Simulation summary

C substituting for Si at the metastable form of the coincidence interface of Si-terminated NiSi2(111) with O-terminated α-quartz SiO2(0001), one solute atom per 0.88 nm², matched at 7:4 surface cells, rotated by 19.1°, SiO2 strained by 2.4% and 2.4% | DFT-r2SCAN (remark: this method missed its lab check; an idealized interface, with no sites tried inside the SiO2; the partner has distorted; the clean interface may be only metastable; a lower, rearranged form isn't counted; may depend strongly on the coverage; the conductor would break within itself first; the fracture surfaces are metastable; the bare oxygen-rich face may have a lower form) | Rice-Wang ΔW_sep per solute, solute retained on the cleaved NiSi2 surface (< 0 embrittling) -0.49 eV | change in interfacial work of separation ΔW_sep per area, solute on the NiSi2 side after fracture -0.09 J m-2
amorphous oxide of Ga and Zn in the atomic ratio 1:1, Ga atom (bonded to 6 O; 2.73 Å from the defect) at interstitial H (charge +1; as a hydroxyl; nearest metals Ga at 2.3 Å, Ga at 2.3 Å, Zn at 2.4 Å, Ga at 2.7 Å and Zn at 3.0 Å) | DFT-r2SCAN (remark: such values missed their lab check; a learned potential made the glass; includes a lasting rearrangement of the glass) | ⁷¹Ga QCC (C_Q) 10.0 MHz | ηQ 0.32
oxygen vacancy in amorphous indium–gallium–zinc oxide (In:Ga:Zn atomic ratio 3:1:2), mean over sites | HISS (remark: a learned potential made the glass; not checked against measurements; leaves out sites that trap nothing, so probably too deep for the whole film; some of its traps are shallow in r2SCAN, and may ionise in a larger cell) | (+2/0) thermodynamic transition level below the conduction band edge -0.03 eV
alpha-cristobalite SiO2 (101) surface, single silanol coverage 4.9 /nm², reaction O-TaCl4* + AlEt3 → O-TaEtCl3* + AlEt2Cl (ligand swap with a co-reactant; following O-H* + TaCl5 → O-TaCl4* + HCl; the grafted Ta is bonded to one O and one OH of the surface), 1.63 nm² cell | r2SCAN+rVV10 | Ta–C distance for the bond formed in the reaction, in the product 2.15 Å
a free-standing (100) film of 4 cation layers cut from non-polar orthorhombic (Pbcn) Hf0.5Zr0.5O2, indexed on a 4.9 × 5.7 × 5.2 Å cell, Hf and Zr in alternate planes, bare | PBEsol on r2SCAN+rVV10 geometries (remark: not checked against measurements; it may have no barrier to the lower form; only metastable) | surface formation energy (mean of both faces) 1.86 J m-2 | total energy relative to the bulk m-phase (P21/c) 1005.0 meV per cation | magnitude of the vacuum-level offset between the two faces 0.00 eV
rutile titania, rhodium-on-titanium substitution (Rh_Ti), charge +2, spin 3/2, about C2 symmetry, nucleus: O with 3 Ti at 1.95 to 1.98 Å, 3.53 Å from the atom with the most spin, mean of 4 alike | DFT-HSE06 (remark: the ground state is unsure) | ¹⁷O isotropic hyperfine coupling constant -1.04 MHz | anisotropic part b of the ¹⁷O hyperfine interaction (A∥ = a_iso + 2b) -0.79 MHz | electric quadrupole interaction constant eQV_zz/h of O-17 1.84 MHz | quadrupolar asymmetry parameter ηQ 0.79 | atomic spin population (Voronoi partitioning) 0.016 electrons | p-orbital spin population in the atom's PAW sphere 0.015 electrons
gas-phase conversion of SiH3N(CH3)2 to PH2SiH3 via protonolysis by PH3 with release of HN(CH3)2 | transition-state theory with Eckart tunneling on CCSD(T)//ωB97X-D3(BJ) (remark: the same calculation in ωB97M-V missed its lab check on rates) | log10 rate constant (cm3 molecule-1 s-1, 100 °C, high-P limit) -32.7 | log10 rate constant (cm3 molecule-1 s-1, 200 °C, high-P limit) -28.7 | log10 rate constant (cm3 molecule-1 s-1, 300 °C, high-P limit) -26.0 | log10 rate constant (cm3 molecule-1 s-1, 400 °C, high-P limit) -24.1
adsorbate-free Ge(100) with buckled Ge-Ge dimers in a p(2×2) arrangement, Cl atom (bonded to Zr, and to Ge of the surface) of intact adsorbed ZrCl4, coverage 0.78 per nm² | PBEsol ΔSCF on r2SCAN+rVV10 geometries (remark: not checked against measurements) | Cl 2p3/2 binding energy shift relative to Cl bonded to Zr in gas-phase ZrCl4 -2.06 eV
AlCl3* → AlCl2* + Cl* on Al/Sc-terminated Al3Sc(111) with 2.5 acac per nm², 2.03 nm² cell, acac: acetylacetonate | harmonic transition-state theory on r2SCAN+rVV10//rev-vdW-DF2 (remark: the same calculation in rev-vdW-DF2 missed its lab check on clean surfaces' barriers; the barrier may be too high, as the path starts above the reactants' lowest state; may be too fast, as any rise to the separated fragments isn't counted) | log10 γ (reaction probability per gas-phase collision with the surface, no blocking by the layer, 300 °C) 0.0
Al2SSe2 quintuple layer of α-In2Se3 type (Se-Al-Se-Al-S from the top), the polar form is the one with its fourfold metal below, uniform polarization reversal at fixed lattice | r2SCAN+rVV10 (remark: not checked against measurements) | switching barrier from the polar form 147.20 meV per 5-atom cell | switching barrier back from the reversed form 90.37 meV per 5-atom cell
one Cl atom on free-standing monolayer h-BN with a six-atom hole (one ring), where it lands | HSE06-D3(BJ) on r2SCAN+rVV10 geometries | total spin magnetic moment 1 μ_B | calculated E_gap(Γ) for a sheet supercell of 66 atoms 2.03 eV
titanium monosilicide (TiSi) (Pnma, #62), yttrium-on-titanium substitution (Y_Ti) | DFT-r2SCAN | QTAIM atomic charge q(Y) 1.39 e | magnetic moment on the Y atom 0 μ_B | V_rel 13.1 Å^3 | minimum Y-Si distance 2.67 Å | minimum Y-Ti distance 3.21 Å
clean Co(0001), O atom (in OH; bonded to H, and to 3 Co of the surface) of the adsorbed product of the step H2O → OH* + H* (H2O dissociates at a bond to H), coverage 1.19 per nm² | PBEsol ΔSCF on r2SCAN+rVV10 geometries (remark: not checked against measurements; the product may have lower forms) | O 1s BE shift from O with 2 bonded H neighbors in H2O vapor (WF of the adsorbate-free surface added) -3.08 eV
amorphous oxide of In and Ga in the atomic ratio 1:2, O atom (of those within 4 Å) whose 1s level changes most at an O vacancy (charge +2) | DFT-r2SCAN (remark: such values missed their lab check; a learned potential made the glass; some sites include a lasting rearrangement of the glass) | average magnitude of C_Q = e²qQ/h for ¹⁷O over the 6 sites with a bonding environment of 2 In and 2 Ga 1.76 MHz | average magnitude of C_Q = e²qQ/h for ¹⁷O over the 16 sites with a bonding environment of 1 In and 2 Ga 5.31 MHz
gas-phase dissociative electron attachment e⁻ + BMe2(CH2SiMe3) → BMe2⁻ + CH2SiMe3 | ωB97M-V//ωB97X-D3(BJ) (remark: not checked against measurements) | Eth (thermochemical, 0 K) 4.52 eV
first intermediate in the aqueous cleavage of the Si-O bond of SiF3-OSiH3 (a cluster model of SiO2) by water (helped by acetic acid), 3 further explicit waters, etchant at 1 mol/L, associative path; at this point: adduct | B3LYP-D4/C-PCM | distance between the central Si and the leaving O 1.650 Å